DFT (LDA) run on Sr4Sn3O10 [P21/c] (remark: the Ruddlesden-Popper cell can't hold tilts that may lower it) finished: static dielectric constant (at 0 K) = 16
transition-state theory on r²SCAN+rVV10 run on amorphous Al2SiO5 network, reaction Si-O + HCl → Si-Cl + H-O of one molecule with one Si-O bond, at one 1.63 Å bond picked as typical, with the attacked Si bonded to 4 O, and the leaving O to 2 Si at an angle of 137° to the bond (remark: not checked against measurements; a learned potential made the glass; other bonds change too; the search is unsure in glasses with a metal; no tunnelling or back reaction) finished: log10 of the rate constant in s⁻¹ (once the molecule is beside the bond, 400 °C) = 0.6, log10 of the rate constant in s⁻¹ (once the molecule is beside the bond, 900 °C) = 5.4
DFT-r2SCAN run on V_O with added H near the a-HfO2/a-SiO2 interface, 2.0 Å into the amorphous HfO2 from interface 1 (remark: one site in one model; the defect moves or rebonds away from this site; a lower structure may be missing; not checked against measurements) finished: binding energy (positive if bound) relative to a free H atom (Fermi level at mid-gap of amorphous HfO2) = 2.54 eV
HSE06 ΔSCF on r²SCAN+rVV10 geometries run on bare rutile-phase SnO2 (110) substrate, C atom (in C5H7O2; bonded to O and 2 C; one of 2 alike) of reacted acetylacetone (enol) (split into C5H7O2 (on Sn) and H (on O)), coverage 0.78 per nm² (remark: its lab check passed, but had no case like this; other products may be lower; less sure, as electrons probably drifted into a level that the hole pulls down) finished: core-level C 1s binding energy (from the vacuum level of the adsorbate-free surface, calibrated to one measured line) = 293.19 eV
harmonic transition-state theory on rev-vdW-DF2 run on the reaction SiH2I2* → SiH2I* + I* on Si-terminated PtSi(011) (axes b < a < c) precovered with 6.3 I per nm², 1.58 nm² cell (remark: this method missed its lab check on clean surfaces' barriers; the surface itself rearranges; the barrier may be too high, as the path starts above the reactants' lowest state; the layer rearranges into a higher form than its reference, and a lower one may exist) finished: log10 of the forward rate constant in s⁻¹ (200 °C) = -4.7, log10 of the forward rate constant in s⁻¹ (300 °C) = -1.8, log10 of the forward rate constant in s⁻¹ (400 °C) = 0.3, log10 of the backward rate constant in s⁻¹ (300 °C, per site at unit coverages) = 6.9
DFT-r2SCAN run on amorphous In2O3, O atom (bonded to 4 In; 3.22 Å from the defect) at an O vacancy holding two H (charge +2; as one H on metal and a hydroxyl; the missing O was bonded to 3 In; nearest metals In at 2.2 Å, In at 2.3 Å, In at 2.4 Å, In at 3.2 Å and In at 3.2 Å) (remark: such values missed their lab check; a learned potential made the glass) finished: quadrupole coupling C_Q of ¹⁷O = 1.79 MHz, field-gradient asymmetry η = 0.61
B3LYP-D4/C-PCM run on aqueous MoO2(OH)-OMoO2OH + HF + H3O⁺ reaction (Mo–O cleavage, MoO3 cluster model), 3 further explicit waters, etchant at 1 mol/L, its parts already together, a path on which the metal first binds the new group (remark: this method missed its lab check; rough, as its top isn't a saddle; the metal has fewer neighbors than in many solids, so may react far more easily than its film; the metal may hold too few waters; ωB97M-V's barriers on metals are below measured ones; forms with a further bridge, which can be much lower, were left out) finished: Gibbs energy rise at 25 °C (between the two points that set ωB97M-V's barrier) = 42.0 kJ/mol
optB86b-vdW on r²SCAN geometries run on TiSi [Pnma], solute In atoms, rich limits set by the pure elements or spontaneous vacancies, ignoring other compounds (remark: the same calculation in r2SCAN missed its lab check) finished: equilibrium activation energy of diffusion by Si vacancies, from its most stable site (Ti-rich) = 4.11 eV, equilibrium activation energy of diffusion by Si vacancies, from its most stable site (Si-rich) = 5.65 eV